Calculated properties

Formula & Symmetry & Case & Functional & Remark & Substitution energy E_sub [eV] \\
\hline
NaCN4H3O & Pmma & P substituting for C, 1 in 4 & SevenNet-l3i5+D3(BJ) (machine-learned potential) & - & 1.12 \\
Zn2SiO4 phase II & - & substitutional Se impurity at the Si site (Se_Si), 1 of 6 replaced & r²SCAN+D4+SOC & - & 9.34 \\
LaAu2Zn2 & I4/mmm & substitutional Mg impurity at the Zn site (Mg_Zn), 1 of 10 replaced & r²SCAN+SOC & - & -0.25 \\
Ti6Ir7Al16 & Fm-3m & Cd substituting for Al (13-fold site), 1 in 16 & GGA-PBEsol & - & 1.72 \\
rock-salt ScN & - & substitutional Mo impurity at the Sc site (Mo_Sc), 1 of 16 replaced & HSE & - & 4.02 \\
SrBi2O4 & R-3m & substitutional Pb impurity at the Bi site (Pb_Bi), 1 of 8 replaced & vdW-DF & doubtful: it includes the strain energy of another functional's geometry & 0.91 \\
In6PAs2Sb3 & P1 & substitutional Ga impurity at the In site (Ga_In) (site 5 of 6), 1 of 12 replaced & r²SCAN & - & -0.08 \\
PbCdSe2 & R3m & substitutional Sb impurity at the Se site (Sb_Se) (3-fold site), 1 of 14 replaced & HSE & doubtful: it includes the strain energy of another functional's geometry & 2.29 \\
IrSnSe & P21/c & substitutional P impurity at the Sn site (P_Sn), 1 of 12 replaced & GGA-PBEsol & - & 0.73 \\
ilmenite-type MgSiO3 & - & substitutional Pd impurity at the Si site (Pd_Si), 1 of 14 replaced & r²SCAN+D3(BJ) & doubtful: it includes the strain energy of another functional's geometry & 7.86 \\
La3AuGa3Ge2 & P31m & substitutional Hg impurity at the Au site (Hg_Au), 1 of 6 replaced & r²SCAN & - & 0.97 \\
Hf2GaC & P63/mmc & Zn substituting for Ga, 1 in 8 & N12 & doubtful: it includes the strain energy of another functional's geometry & 1.15 \\